Calculated properties

Crystal	Case	Functional	Remark	Gain of s electrons in the atom's sphere (relative to the same atom without the defect)
amorphous In-Zn oxide (In:Zn = 1:1)	In atom (with a share of the trapped electrons; neighbours O at 2.13, 2.18, 2.22, 2.25 and 2.62 Å; nearest metal Zn at 2.74 Å; 1.96 Å from the defect) at an O vacancy (charge 0; the missing O was bonded to 3 In and 1 Zn; nearest metals Zn at 1.6 Å, In at 2.0 Å, In at 2.0 Å, In at 2.9 Å and In at 3.1 Å)	DFT-r2SCAN	a learned potential made the glass	0.07